## Ag2 Au3 Ni3 [#42]
DFT (PBEsol) results
G_VRH: 40.12 GPa
Hill-averaged Young's modulus: 111.6 GPa
highest zone-center phonon frequency of the computed cell: 224.9 1/cm
Poisson's ratio (Voigt–Reuss–Hill average): 0.391
aggregate compressional wave velocity V_P: 3.989 km s⁻¹
transverse elastic wave velocity in the polycrystal: 1.691 km s⁻¹

## Al1 O4 Sc1 Zn1 [#160]
DFT (PBEsol) results
G_VRH: 70.85 GPa
Hill-averaged Young's modulus: 188.6 GPa
elastic modulus C11: 284.5 GPa
elastic modulus C12: 138.6 GPa
elastic modulus C13: 130.8 GPa

## B1 Ga5 In1 P7 [#160]
DFT (PBEsol) results
G_VRH: 49.30 GPa
Hill-averaged Young's modulus: 124.2 GPa
elastic modulus C11: 150.6 GPa
elastic modulus C12: 55.14 GPa
elastic modulus C13: 43.98 GPa
elastic modulus C33: 191.3 GPa

## Pd1 Sr2 [#225]
DFT (PBEsol) results
G_VRH: 11.32 GPa
Hill-averaged Young's modulus: 30.19 GPa
elastic modulus C11: 72.94 GPa
elastic modulus C12: 8.96 GPa
elastic modulus C44: 4.64 GPa
Poisson's ratio (Voigt–Reuss–Hill average): 0.334

## Ag1 Cs1 F6 Si1 [#149]
DFT (PBEsol) results
G_VRH: 7.00 GPa
Hill-averaged Young's modulus: 19.20 GPa
elastic modulus C11: 47.34 GPa
elastic modulus C12: 37.50 GPa
elastic modulus C13: 13.95 GPa

## Ca1 F6 Pd1 [#225]
SevenNet-0 (machine-learned potential) results
G_VRH: 17.92 GPa
Hill-averaged Young's modulus: 48.43 GPa
elastic modulus C11: 125.9 GPa
elastic modulus C12: 18.25 GPa
elastic modulus C44: 6.69 GPa
Poisson's ratio (Voigt–Reuss–Hill average): 0.351

## Li1 P1 S1 Se1 [#6]
r2SCAN meta-GGA results
G_VRH: 22.37 GPa
Hill-averaged Young's modulus: 54.52 GPa
Poisson's ratio (Voigt–Reuss–Hill average): 0.219
aggregate compressional wave velocity V_P: 4.430 km s⁻¹
transverse elastic wave velocity in the polycrystal: 2.658 km s⁻¹
Θ_D (elastic): 325.1 K

## Hg2 Se3 Te1 Zn2 [#5]
DFT (PBEsol) results
G_VRH: 19.67 GPa
Hill-averaged Young's modulus: 52.62 GPa
Poisson's ratio (Voigt–Reuss–Hill average): 0.338
aggregate compressional wave velocity V_P: 3.391 km s⁻¹
transverse elastic wave velocity in the polycrystal: 1.679 km s⁻¹
Θ_D (elastic): 187.8 K

## Cu1 Pt1 Sb1 [#216]
PET-MAD-S 1.6 (machine-learned potential) results
G_VRH: 9.72 GPa
Hill-averaged Young's modulus: 28.40 GPa
elastic modulus C11: 128.0 GPa
elastic modulus C12: 114.2 GPa
elastic modulus C44: 12.24 GPa
Poisson's ratio (Voigt–Reuss–Hill average): 0.460

## As1 B2 In4 N4 P1 [#8]
DFT (PBEsol) results
G_VRH: 60.24 GPa
Hill-averaged Young's modulus: 156.8 GPa
Poisson's ratio (Voigt–Reuss–Hill average): 0.301
aggregate compressional wave velocity V_P: 5.854 km s⁻¹
transverse elastic wave velocity in the polycrystal: 3.122 km s⁻¹
Θ_D (elastic): 426.9 K

## AgGaP2Se5S [P1]
rVV10 results
G_VRH: 13.35 GPa
Hill-averaged Young's modulus: 34.92 GPa
highest zone-center phonon frequency of the computed cell: 490.4 1/cm
mixing enthalpy with respect to C2 AgGaP2S6 and C2 AgGaP2Se6: 1.553 meV per atom
Poisson's ratio (Voigt–Reuss–Hill average): 0.308

## As2 Ba4 Br1 H1 [#166]
DFT (PBEsol) results
G_VRH: 12.87 GPa
Hill-averaged Young's modulus: 31.73 GPa
elastic modulus C11: 52.75 GPa
elastic modulus C12: 18.01 GPa
elastic modulus C13: 17.03 GPa